DFT results

effective-mass theory with HSE06 parameters predicts that Si doped with 4×10¹⁴ cm⁻³ Ga under +0.32% strain has an rms radius r$_{rms}$ of 2.39 nm. effective-mass theory with HSE06 parameters gives GaP doped with beryllium to a concentration of 1×10¹⁵ cm⁻³ at a strain of +0.45% an rms radius r$_{rms}$ of 2.45 nm.